DFT (r2SCAN) predicts that an In atom (neighbours O at 2.11, 2.13, 2.14, 2.17, 2.24 and 2.26 Å; nearest metal In at 2.98 Å; 3.39 Å from the defect) at interstitial H (charge 0; as H on metal; nearest metals Zn at 1.7 Å, Zn at 2.3 Å, Zn at 2.9 Å, Ga at 3.1 Å and In at 3.4 Å) in InGaZnO₄ (amorphous, low density, 5.24 g/cm³) (remark: a learned potential made the glass; this form is never the stable one in HSE06) has a s contribution to the local spin moment in the PAW sphere of -0.001 electrons, a p spin population ρ_p inside the atom's PAW sphere of -0.001 electrons and a d spin density integrated over the atom's PAW sphere of 0.000 electrons.